Ga2AsP in P-4m2, neutral P-on-As antisite, 32-atom cell by DFT-PBE -> mean radial shift ⟨Δr⟩ of the defect's first neighbours (negative if inward) -0.063 angstrom, largest atomic shift in the host crystal 0.066 angstrom
PbMgSeTe in R3m, #160 by DFT-PBEsol -> calculated widest gap in the density of states around EF 0.416 eV, calculated occupied-unoccupied gap 0.416 eV
Mg5In in P-62m, #189, (10-10) slab, 9.6 Å thick layer by DFT (r2SCAN) -> work function 3.57 eV
C15 CaAl2, neutral calcium vacancy (V_Ca), 24-atom supercell, Al-rich conditions by SevenNet-l3i5 (machine-learned potential) -> formation energy E_f 0.85 eV
Pt2AgZn in Pmmm, #47, magnesium at the silver position (Mg_Ag), +1% (100) epitaxial strain ({100} in tetragonal indexing), dopant fraction 1/8 by DFT-PBEsol -> a-axis length 2.796 angstrom, length of lattice vector b 3.705 angstrom, c lattice constant 5.815 angstrom, mean dopant-site bond length (CN = 12) 2.791 angstrom, volume change per atom 0.011 %
B2NP in P3m1, #156, (11-20) slab, 7.2 Å thick layer by DFT-PBEsol -> surface energy σ 0.17 J m-2
MoB-type tungsten monoboride by DFT (r2SCAN) -> DOS within ~0.4 eV of EF 0.295 states/eV per atom
Sn2Ge5Si in Pm by hybrid DFT (HSE06) (remark: doubtful: the step to a band edge, which was taken from another method's bands, may not hold here) -> calculated Eg 0.00 eV
CoNi3Si8 in P4/mmm, #123, aluminum at the nickel position (Al_Ni) (site 1 of 2), sublattice concentration 1/12 by DFT-PBE -> DOS within ~0.4 eV of EF 0.248 states/eV per atom
MoSSe, chlorine at the selenium position (Cl_Se) in a sheet, doped with 14.3% chlorine by HSEsol (remark: doubtful: the cells may be in different spin or electronic states, so their differences needn't come from the stated change) -> calculated widest gap in the density of states around EF 1.688 eV
Ti2SiGe in Pmmm, neutral Ge vacancy, 32-atom cell, from the pure elements by PET-OMat-S (machine-learned potential) -> formation energy E_f 2.01 eV
InGaN2 in R3m, #160, neutral nitrogen vacancy (V_N) (next to 3 Ga and 1 In), 28 atoms per supercell, pure elements as reference by DFT-PBE -> formation energy E_f 2.09 eV
anatase-type zirconia, (001) slab, 10.7 Å thick layer by DFT-PBE -> VBM depth below vacuum 5.93 eV
ScGa3N4 in Pm-3m, #221 by PBE0 (remark: doubtful: it includes the strain energy of another functional's geometry) -> excess enthalpy over a mechanical mixture of Fm-3m ScN and Fm-3m GaN 81.48 meV atom⁻¹
SrHfBi2Sb4 in P4/mmm by DFT (LDA) -> atomic volume 26.9 Å3/atom
ScGaMgO4 in R3m, #160, (11-20) slab, 6.7 Å thick layer by DFT-PBE -> VBM depth below vacuum 5.86 eV